According to OFR2, Cu5Ni3 (Cmmm, no. 65) has a volume of 10.8 Å³/atom.